{"compound": "individual Ag adatom on W(110) at +1.5% (tensile) in-plane biaxial strain", "method": "r2SCAN+rVV10", "distance to the nearest W atom (at its lowest site) [Å]": 2.72, "height above the clean surface's outermost atom (at its lowest site) [Å]": 2.15, "Bader charge (at its lowest site) [e]": -0.21, "magnitude of its Hirshfeld spin moment (at its lowest site) [μB]": 0.00}
{"compound": "a single Hf adatom on bare WC(0001), ending in W", "method": "r2SCAN+rVV10", "distance to the nearest W atom (at its lowest site) [Å]": 2.72, "height above the clean surface's outermost atom (at its lowest site) [Å]": 2.11, "Bader charge (at its lowest site) [e]": 0.61, "magnitude of its Hirshfeld spin moment (at its lowest site) [μB]": 1.07}